crystal  space group  method  remark  formation energy [eV atom⁻¹]
Cu8SnSi  P4/m, no. 83  RPA@r2SCAN  -  -0.03
Zn3GaAlS6  R3m, no. 160  r2SCAN+D4  -  -0.99
CoNi3S4  P-43m, no. 215  MACE-MPA-0 (machine-learned potential)  -  -0.34
Zn6Te5O  Pm  SOGGA  -  -0.39
Hf3Ge3N8  R-3m, no. 166  r²SCAN  doubtful: two programs disagree under PBEsol  -0.76
Rh2PdSi2  P4/mbm  r²SCAN  -  -0.75
Pd8SiGe3  I4mm, no. 107  r²SCAN  -  -0.52
CoCN2  P63/mmc, no. 194  r²SCAN  -  0.18
half-Heusler HfRhAs  F-43m  PET-OMat-S (machine-learned potential)  -  -0.95
Co2Al2Ge  P-3m1, no. 164  optB88-vdW  -  -0.43
TaNb5N3  Cm, no. 8  HSE06  -  -1.06
MgAg2Cu  I4/mmm, no. 139  PBEsol  -  -0.09
Mg5S3Se2  Cm, no. 8  PBEsol  -  -1.33
Ta2NbSn3Se6  P-62m  PBEsol  -  -0.68
Nb4CuGaC2  P-6m2, no. 187  HSE06  doubtful: it includes the strain energy of another functional's geometry  -0.50
CaSn3Te4  Pm-3m, no. 221  r²SCAN  -  -0.67
Sr4Ag  Pm-3m, no. 221  r²SCAN  -  -0.09
NaAg2YCl6  R-3  LDA  -  -1.61
Mg4Cu3AgSb4  P-43m  HSE06  doubtful: it includes the strain energy of another functional's geometry  -0.34
ZrS2Br2  C2/m, no. 12  LDA  doubtful: it includes the strain energy of another functional's geometry  -1.46
beta-BaZn2As2  I4/mmm, no. 139  rSCAN  -  -0.80
Zr4AgSnC2  P-6m2, no. 187  r²SCAN  -  -0.73
MoRu5  P-62m  HSE06  -  -0.04
CsScCdI6  P312, no. 149  PET-MAD-S 1.6 (machine-learned potential)  -  -1.43
Mn2RuC6As6  P-31m  r²SCAN  -  1.14
Al2PAs  C2/m, no. 12  PET-OMAD-S (machine-learned potential)  -  -0.24
CaMg7SeSTe6  Pm, no. 6  PBEsol  -  -1.00
Nb3TiCN2  Immm, no. 71  HSE06  -  -1.05
Ti3S3Se2Te  P3m1  LDA  doubtful: it includes the strain energy of another functional's geometry  -1.20
SrCa4CdSe6  C2/m, no. 12  HSE06  -  -1.93
ScZrSn  I4mm, no. 107  RPA@r2SCAN  doubtful: it includes the strain energy of another functional's geometry  -0.43
NbNi3Al4  Pm, no. 6  HSE06  -  -0.46